Computed values

Substitutional Si on the S site (SiS) (site 3 of 4) in 6R-tantalum disulfide (1 in 16) was studied in vdW-DF2 (remark: doubtful: this method may have relaxed the cell to another structure than the given one), where its substitutional energy equals 3.00 eV.

Within r²SCAN+SOC, La substituting for Hf in Hf2Ge in I4/mcm (1 in 16) (remark: doubtful: it includes the strain energy of another functional's geometry) is found to have a substitutional energy of 1.83 eV.